Calculated properties

| formula | symmetry | method | result |
|---|---|---|---|
| NiRu2Ir6 | C2/m | DFT-r2SCAN | mean Bader basin volume (Ni) 9.9 Å³; mean Bader basin volume (Ru) 12.7 Å³; mean Bader basin volume (Ir) 14.6 Å³ |
| X2-yttrium orthosilicate | C2/c | DFT-r2SCAN | mean Bader basin volume (Y) 12.7 Å³; mean Bader basin volume (Si) 2.8 Å³; mean Bader basin volume (O) 15.8 Å³ |
| W2SiP | P4mm | DFT-r2SCAN | mean Bader basin volume (W) 14.9 Å³; mean Bader basin volume (Si) 11.6 Å³; mean Bader basin volume (P) 14.1 Å³ |
| SrPdCuZn2 | Imm2 | DFT-r2SCAN | mean Bader basin volume (Sr) 18.6 Å³; mean Bader basin volume (Pd) 24.2 Å³; mean Bader basin volume (Cu) 17.5 Å³; mean Bader basin volume (Zn) 18.0 Å³ |
| BaSr2MnSe4 | Cmcm | r2SCAN+rVV10 | mean Bader basin volume (Ba) 29.0 Å³; mean Bader basin volume (Sr) 19.1 Å³; mean Bader basin volume (Mn) 14.8 Å³; mean Bader basin volume (Se) 39.4 Å³ |
| Rb2HgAcF8 | P-1 | DFT-r2SCAN | mean Bader basin volume (Rb) 24.9 Å³; mean Bader basin volume (Hg) 16.8 Å³; mean Bader basin volume (Ac) 21.9 Å³; mean Bader basin volume (F) 15.8 Å³ |
| AgAu3 | Cmmm | DFT-r2SCAN | mean Bader basin volume (Ag) 15.5 Å³; mean Bader basin volume (Au) 18.1 Å³ |
| Ni14AlSi | P4/mmm | DFT-r2SCAN | mean Bader basin volume (Ni) 11.0 Å³; mean Bader basin volume (Al) 4.8 Å³; mean Bader basin volume (Si) 11.0 Å³ |
| Li2GaAlS4 | I-4 | DFT-r2SCAN | mean Bader basin volume (Li) 3.7 Å³; mean Bader basin volume (Ga) 12.5 Å³; mean Bader basin volume (Al) 5.2 Å³; mean Bader basin volume (S) 33.5 Å³ |
| Sr2SnSeS3 | Ama2 | r2SCAN+rVV10 | mean Bader basin volume (Sr) 19.7 Å³; mean Bader basin volume (Sn) 17.8 Å³; mean Bader basin volume (Se) 34.2 Å³; mean Bader basin volume (S) 33.8 Å³ |
| NbRhGa | P63/mmc | DFT-r2SCAN | mean Bader basin volume (Nb) 13.9 Å³; mean Bader basin volume (Rh) 18.0 Å³; mean Bader basin volume (Ga) 13.3 Å³ |
| TiFeRuSn | F-43m | DFT-r2SCAN | mean Bader basin volume (Ti) 9.6 Å³; mean Bader basin volume (Fe) 13.7 Å³; mean Bader basin volume (Ru) 18.8 Å³; mean Bader basin volume (Sn) 16.4 Å³ |
| Cs3NaMn2Cl9 | P-3m1 | r2SCAN+U+rVV10 | mean Bader basin volume (Cs) 34.9 Å³; mean Bader basin volume (Na) 8.6 Å³; mean Bader basin volume (Mn) 10.4 Å³; mean Bader basin volume (Cl) 29.5 Å³ |
| C9H15F6N3O3PRe | P21 | r2SCAN+rVV10 | mean Bader basin volume (F) 14.4 Å³ |
| Co4Al3Ge | Pmmm | DFT-r2SCAN | mean Bader basin volume (Co) 15.9 Å³; mean Bader basin volume (Al) 5.1 Å³; mean Bader basin volume (Ge) 13.2 Å³ |
| Au7Sn5 | P-1 | DFT-r2SCAN | mean Bader basin volume (Au) 22.9 Å³; mean Bader basin volume (Sn) 21.1 Å³ |
| TiVMoO6 | P42nm | r2SCAN+U | mean Bader basin volume (Ti) 6.9 Å³; mean Bader basin volume (V) 7.7 Å³; mean Bader basin volume (Mo) 9.4 Å³; mean Bader basin volume (O) 12.0 Å³ |
| CuCrTeO6 | P42nm | r2SCAN+U | mean Bader basin volume (Cu) 7.8 Å³; mean Bader basin volume (Cr) 7.4 Å³; mean Bader basin volume (Te) 8.5 Å³; mean Bader basin volume (O) 11.5 Å³ |
| K3TlTh2Se6 | C2/m | r2SCAN+rVV10 | mean Bader basin volume (K) 22.1 Å³; mean Bader basin volume (Tl) 31.7 Å³; mean Bader basin volume (Th) 22.7 Å³; mean Bader basin volume (Se) 39.9 Å³ |
| Hf6Zn7 | R-3m | DFT-r2SCAN | mean Bader basin volume (Hf) 18.0 Å³; mean Bader basin volume (Zn) 16.6 Å³ |
| Ba6NiIn2 | P21/c | DFT-r2SCAN | mean Bader basin volume (Ba) 40.0 Å³; mean Bader basin volume (Ni) 33.9 Å³; mean Bader basin volume (In) 68.8 Å³ |
| Rb2Pu2ZrS6 | C2/m | r2SCAN+rVV10 | mean Bader basin volume (Rb) 28.4 Å³; mean Bader basin volume (Pu) 20.4 Å³; mean Bader basin volume (Zr) 12.7 Å³; mean Bader basin volume (S) 32.4 Å³ |
| Th3P4-type U3As4 | I-43d | DFT-r2SCAN | mean Bader basin volume (U) 20.7 Å³; mean Bader basin volume (As) 24.3 Å³ |
| C14H18BrClN2 | P-1 | r2SCAN+rVV10 | mean Bader basin volume (C) 9.7 Å³; mean Bader basin volume (H) 6.0 Å³; mean Bader basin volume (N) 10.8 Å³; mean Bader basin volume (Br) 33.9 Å³; mean Bader basin volume (Cl) 36.9 Å³ |